Calculated properties

When Au2SbSe [No. 8] is calculated with DFT-r2SCAN (remark: metallic, and in good metals electrons carry most of the heat), the bulk over shear modulus is 2.47, the longitudinal sound speed is 2.27 km/s, the transverse sound speed is 1.17 km/s, the mean sound speed is 1.31 km/s, the Debye temperature is 134 K and the minimum lattice thermal conductivity is 0.31 W/(m K).